Within B3LYP-D4/C-PCM, the second transition state in the aqueous oxidation of the Si-H bond of Si(SiH3)F2-H (a cluster model of silicon) by H2O2 (3 further explicit waters, etchant at 1 mol/L, multistep oxidation; at this point: H-O forms, Si-H breaks, O-O breaks and H transfer) is found to have a d(Si–H) for the bond to the leaving group of 1.590 Å and an imag. freq. (abs. value) of 662 cm⁻¹.